First-principles data

## rhombohedral Bi2Te3 in R-3m, interstitial Ru
HSE06 hybrid DFT results
d_NN(Ru–Te) at q = +2: 2.73 Å
d_NN(Ru–Te) at q = +1: 2.75 Å
d_NN(Ru–Te) at q = 0: 2.81 Å
d_NN(Ru–Te) at q = -2: 2.66 Å